DFT results

When a 2D sheet of PtSe2 (2L, parallel orientation, Se eclipsing Se) is calculated with PBE+D3(BJ), the EA is 4.5 eV.
When a 2D sheet of ZrNBr (2L, θ = 180°, Br atop N) is calculated with HSE06 hybrid DFT, the EA is 4.3 eV.
We ran DFT-LDA on a 2D sheet of PbI2 (bilayer, 0° twist, I over deeper-lying I) and found that its EA is 4.1 eV.
We ran DFT-LDA on a 2D sheet of ZrS2 (2L, θ = 180°, S atop Zr) (remark: doubtful) and found that its EA is 5.7 eV.
We ran r2SCAN+D3(BJ) on a sheet of Sb2SSeTe (two layers, turned 180°, Te over Sb) (remark: doubtful) and found that its EA is 5.5 eV.
When a 2D sheet of SnSb2Te4 (2L, θ = 180°, Te atop Sb) is calculated with rev-vdW-DF2 (remark: doubtful), the EA is 4.5 eV.
We ran PBE+D3(BJ) on a 2D sheet of WS2 (180°-twisted bilayer, S-on-S stacking) and found that its EA is 3.8 eV.
We ran DFT-LDA on a 2D sheet of Al2SeS (2L, θ = 180°, Se atop S) and found that its EA is 4.1 eV.